PBE0-D3(BJ) predicts that the gas-phase reaction In(NMe2) → InH + MeN=CH2 has an absolute wavenumber of the transition state's imaginary normal mode of 393 cm-1, a breaking C-H bond length in the transition state of 1.933 Å, a breaking In-N bond length in the transition state of 2.464 Å and a length of the incipient In-H bond at the first-order saddle point of 1.934 Å. PBE0-D3(BJ) gives the gas-phase reaction SiH3(OH) → SiH2 + H2O an absolute wavenumber of the transition state's imaginary normal mode of 1535 cm-1, a breaking Si-H bond length in the transition state of 1.627 Å, a breaking Si-O bond length in the transition state of 1.900 Å and a length of the incipient O-H bond at the first-order saddle point of 1.258 Å. PBE0-D3(BJ) gives the gas-phase reaction SiMe3(O2CH) → SiHMe3 + CO2 an absolute wavenumber of the transition state's imaginary normal mode of 436 cm-1, a breaking C-H bond length in the transition state of 1.324 Å, a breaking Si-O bond length in the transition state of 2.202 Å and a length of the incipient Si-H bond at the first-order saddle point of 1.700 Å. PBE0-D3(BJ) predicts that the gas-phase reaction BMe2(NHMe) → BHMe2 + HN=CH2 has an absolute wavenumber of the transition state's imaginary normal mode of 330 cm-1, a breaking C-H bond length in the transition state of 2.103 Å, a breaking B-N bond length in the transition state of 1.777 Å and a length of the incipient B-H bond at the first-order saddle point of 1.244 Å. PBE0-D3(BJ) predicts that the gas-phase reaction GaMe2(NEtMe) → GaMe2(NHMe) + C2H4 has an absolute wavenumber of the transition state's imaginary normal mode of 709 cm-1, a breaking C-H bond length in the transition state of 1.754 Å, a breaking N-C bond length in the transition state of 1.541 Å and a length of the incipient N-H bond at the first-order saddle point of 1.127 Å. PBE0-D3(BJ) gives the gas-phase reaction ZrI4 + H2S → ZrI3(SH) + HI an absolute wavenumber of the transition state's imaginary normal mode of 99 cm-1, a breaking S-H bond length in the transition state of 1.926 Å, a breaking Zr-I bond length in the transition state of 3.329 Å, a length of the incipient I-H bond at the first-order saddle point of 1.731 Å and a length of the incipient Zr-S bond at the first-order saddle point of 2.514 Å. PBE0-D3(BJ) gives the gas-phase reaction GeMe3(OtBu) → GeMe3(OH) + Me2C=CH2 an absolute wavenumber of the transition state's imaginary normal mode of 1733 cm-1, a breaking C-H bond length in the transition state of 1.325 Å, a breaking O-C bond length in the transition state of 2.010 Å and a length of the incipient O-H bond at the first-order saddle point of 1.303 Å. PBE0-D3(BJ) gives the gas-phase reaction SnMe3(NHEt) → SnMe3(NH2) + C2H4 an absolute wavenumber of the transition state's imaginary normal mode of 1180 cm-1, a breaking C-H bond length in the transition state of 1.688 Å, a breaking N-C bond length in the transition state of 1.549 Å and a length of the incipient N-H bond at the first-order saddle point of 1.159 Å. PBE0-D3(BJ) predicts that the gas-phase reaction SiMe(OMe)3 + HF → SiMeF(OMe)2 + MeOH has an absolute wavenumber of the transition state's imaginary normal mode of 413 cm-1, a breaking F-H bond length in the transition state of 1.289 Å, a breaking Si-O bond length in the transition state of 1.819 Å, a length of the incipient O-H bond at the first-order saddle point of 1.078 Å and a length of the incipient Si-F bond at the first-order saddle point of 2.043 Å. PBE0-D3(BJ) gives the gas-phase reaction AlH3(NMe3) + HF → AlH2F(NMe3) + H2 an absolute wavenumber of the transition state's imaginary normal mode of 571 cm-1, a breaking F-H bond length in the transition state of 1.099 Å, a breaking Al-H bond length in the transition state of 1.768 Å, a H···H separation in the TS geometry for the nascent bond of 1.091 Å and a length of the incipient Al-F bond at the first-order saddle point of 2.020 Å. PBE0-D3(BJ) gives the gas-phase reaction AlH3 → AlH + H2 a modulus of the imaginary harmonic frequency of the transition structure of 1210 cm-1, a shortest Al-H distance in the transition state (breaking bond) of 1.582 Å, a longest Al-H distance in the transition state (breaking bond) of 1.779 Å and a H–H separation in the transition state for the incipient bond of 1.46 Å. PBE0-D3(BJ) gives the gas-phase reaction Sn(NMe2)2 → SnH(NMe2) + MeN=CH2 an absolute wavenumber of the transition state's imaginary normal mode of 707 cm-1, a breaking C-H bond length in the transition state of 1.675 Å, a breaking Sn-N bond length in the transition state of 2.336 Å and a length of the incipient Sn-H bond at the first-order saddle point of 1.895 Å. PBE0-D3(BJ) gives the gas-phase reaction As(NMe2)3 + NH3 → As(NH2)(NMe2)2 + HNMe2 an absolute wavenumber of the transition state's imaginary normal mode of 254 cm-1, a breaking N-H bond length in the transition state of 1.546 Å, a breaking As-N bond length in the transition state of 2.060 Å, a length of the incipient N-H bond at the first-order saddle point of 1.106 Å and a length of the incipient As-N bond at the first-order saddle point of 2.323 Å. PBE0-D3(BJ) gives the gas-phase reaction BMe3 + NH3 → BMe2(NH2) + CH4 an absolute wavenumber of the transition state's imaginary normal mode of 1403 cm-1, a breaking N-H bond length in the transition state of 1.322 Å, a breaking B-C bond length in the transition state of 1.868 Å, a length of the incipient C-H bond at the first-order saddle point of 1.368 Å and a length of the incipient B-N bond at the first-order saddle point of 1.589 Å. PBE0-D3(BJ) gives the gas-phase reaction SnH3(nPr) → SnH4 + propene an absolute wavenumber of the transition state's imaginary normal mode of 1044 cm-1, a breaking C-H bond length in the transition state of 1.801 Å, a breaking Sn-C bond length in the transition state of 2.432 Å and a length of the incipient Sn-H bond at the first-order saddle point of 1.926 Å. PBE0-D3(BJ) predicts that the gas-phase reaction Mn(iPr-amd)2 + NH3 → Mn(NH2)(iPr-amd) + HiPr-amd (iPr-amd: N,N'-diisopropylacetamidinato) has an absolute wavenumber of the transition state's imaginary normal mode of 1054 cm-1, a breaking N-H bond length in the transition state of 1.326 Å, a breaking Mn-N bond length in the transition state of 3.062 Å, a length of the incipient N-H bond at the first-order saddle point of 1.260 Å and a length of the incipient Mn-N bond at the first-order saddle point of 2.073 Å. PBE0-D3(BJ) predicts that the gas-phase reaction Pt(MeCp)(CH3)3 → Pt(MeCp)(CH3) + C2H6 has a modulus of the imaginary harmonic frequency of the transition structure of 561 cm-1, a shortest Pt-C distance in the transition state (breaking bond) of 2.192 Å, a longest Pt-C distance in the transition state (breaking bond) of 2.238 Å and a C–C separation in the transition state for the incipient bond of 1.862 Å. PBE0-D3(BJ) predicts that the gas-phase reaction MoF4 + NH3 → MoF3(NH2) + HF has an absolute wavenumber of the transition state's imaginary normal mode of 71 cm-1, a breaking N-H bond length in the transition state of 1.706 Å, a breaking Mo-F bond length in the transition state of 3.057 Å, a length of the incipient F-H bond at the first-order saddle point of 0.954 Å and a length of the incipient Mo-N bond at the first-order saddle point of 1.975 Å. PBE0-D3(BJ) gives the gas-phase reaction AlMe2(NEtMe) → AlHMe2 + MeN=CHMe an absolute wavenumber of the transition state's imaginary normal mode of 542 cm-1, a breaking C-H bond length in the transition state of 1.780 Å, a breaking Al-N bond length in the transition state of 1.977 Å and a length of the incipient Al-H bond at the first-order saddle point of 1.717 Å. PBE0-D3(BJ) gives the gas-phase reaction GeCl3(NHEt) → GeHCl3 + HN=CHMe an absolute wavenumber of the transition state's imaginary normal mode of 752 cm-1, a breaking C-H bond length in the transition state of 1.816 Å, a breaking Ge-N bond length in the transition state of 1.938 Å and a length of the incipient Ge-H bond at the first-order saddle point of 1.691 Å. PBE0-D3(BJ) gives the gas-phase reaction V(NEt2)4 + NH3 → V(NH2)(NEt2)3 + HNEt2 an absolute wavenumber of the transition state's imaginary normal mode of 1094 cm-1, a breaking N-H bond length in the transition state of 1.327 Å, a breaking V-N bond length in the transition state of 2.157 Å, a length of the incipient N-H bond at the first-order saddle point of 1.240 Å and a length of the incipient V-N bond at the first-order saddle point of 2.210 Å. PBE0-D3(BJ) gives the gas-phase reaction ZnCl(NHEt) → ZnHCl + HN=CHMe an absolute wavenumber of the transition state's imaginary normal mode of 748 cm-1, a breaking C-H bond length in the transition state of 1.655 Å, a breaking Zn-N bond length in the transition state of 1.992 Å and a length of the incipient Zn-H bond at the first-order saddle point of 1.682 Å. PBE0-D3(BJ) gives the gas-phase reaction Al(C2H5)Br2 → AlHBr2 + C2H4 a modulus of the imaginary harmonic frequency of the transition structure of 661 cm-1, a C-H bond length in the transition state (breaking bond) of 1.742 Å, an Al-C bond length in the transition state (breaking bond) of 2.098 Å and a transition-state Al–H distance for the bond being formed of 1.651 Å. PBE0-D3(BJ) predicts that the gas-phase reaction HfCl3(NHtBu) → HfCl3(NH2) + Me2C=CH2 has an absolute wavenumber of the transition state's imaginary normal mode of 925 cm-1, a breaking C-H bond length in the transition state of 1.184 Å, a breaking N-C bond length in the transition state of 2.592 Å and a length of the incipient N-H bond at the first-order saddle point of 1.747 Å. PBE0-D3(BJ) gives the gas-phase reaction ZnEt2 + H2S → ZnEt(SH) + C2H6 an absolute wavenumber of the transition state's imaginary normal mode of 1131 cm-1, a breaking S-H bond length in the transition state of 1.628 Å, a breaking Zn-C bond length in the transition state of 2.117 Å, a length of the incipient C-H bond at the first-order saddle point of 1.521 Å and a length of the incipient Zn-S bond at the first-order saddle point of 2.545 Å. PBE0-D3(BJ) gives the gas-phase reaction Pt(Me-amd)2 + H2O → Pt(OH)(Me-amd) + HMe-amd (Me-amd: N,N'-dimethylacetamidinato) an absolute wavenumber of the transition state's imaginary normal mode of 194 cm-1, a breaking O-H bond length in the transition state of 0.998 Å, a breaking Pt-N bond length in the transition state of 2.630 Å, a length of the incipient N-H bond at the first-order saddle point of 1.684 Å and a length of the incipient Pt-O bond at the first-order saddle point of 2.613 Å. PBE0-D3(BJ) predicts that the gas-phase reaction Si(OiPr)4 → Si(OH)(OiPr)3 + propene has an absolute wavenumber of the transition state's imaginary normal mode of 1589 cm-1, a breaking C-H bond length in the transition state of 1.274 Å, a breaking O-C bond length in the transition state of 2.112 Å and a length of the incipient O-H bond at the first-order saddle point of 1.412 Å. PBE0-D3(BJ) gives the gas-phase reaction Lu(OMe)3 → LuH(OMe)2 + HCHO an absolute wavenumber of the transition state's imaginary normal mode of 260 cm-1, a breaking C-H bond length in the transition state of 2.690 Å, a breaking Lu-O bond length in the transition state of 2.315 Å and a length of the incipient Lu-H bond at the first-order saddle point of 2.001 Å. PBE0-D3(BJ) gives the gas-phase reaction InCl2(NHEt) → InHCl2 + HN=CHMe an absolute wavenumber of the transition state's imaginary normal mode of 883 cm-1, a breaking C-H bond length in the transition state of 1.618 Å, a breaking In-N bond length in the transition state of 2.171 Å and a length of the incipient In-H bond at the first-order saddle point of 1.901 Å. PBE0-D3(BJ) gives the gas-phase reaction SiMe3(NEt2) + H2O → SiMe3(OH) + HNEt2 an absolute wavenumber of the transition state's imaginary normal mode of 637 cm-1, a breaking O-H bond length in the transition state of 1.346 Å, a breaking Si-N bond length in the transition state of 1.892 Å, a length of the incipient N-H bond at the first-order saddle point of 1.155 Å and a length of the incipient Si-O bond at the first-order saddle point of 2.214 Å. PBE0-D3(BJ) predicts that the gas-phase reaction In(OMe)3 + H2S → In(OMe)2(SH) + MeOH has an absolute wavenumber of the transition state's imaginary normal mode of 131 cm-1, a breaking S-H bond length in the transition state of 1.425 Å, a breaking In-O bond length in the transition state of 2.056 Å, a length of the incipient O-H bond at the first-order saddle point of 1.611 Å and a length of the incipient In-S bond at the first-order saddle point of 2.691 Å. PBE0-D3(BJ) gives the gas-phase reaction Al(CH3CH(CH2)CH3)3 → Al(CH3CH(CH2)CH3)2(CH3) + CH3CHCH2 a modulus of the imaginary harmonic frequency of the transition structure of 453 cm-1, a carbon–carbon distance in the transition structure (bond being broken) of 2.134 Å, an Al-C bond length in the transition state (breaking bond) of 2.027 Å and a transition-state Al–C distance for the bond being formed of 2.156 Å.